- ordered In0.5Al0.5P (P-4m2), sulfur on the phosphorus site (S(P)): HSE distance from the S atom to its nearest neighbour, Al (charge +1) 2.42 Å, displacement of the S atom from the lattice site (charge +1) 0.01 Å, distance from the S atom to its nearest neighbour, Al (charge -1) 2.24 Å, displacement of the S atom from the lattice site (charge -1) 0.70 Å